- Σ51 (1 1 10)[1-10] symmetric tilt grain boundary in bcc Ta: r2SCAN shortest Ta-Ta distance 2.59 Å